[PBEsol] tetragonal ordered W1.5Mo1.5Pt [No. 99]: average DOS within approximately ±0.4 eV of the Fermi level = 0.805 states/eV per atom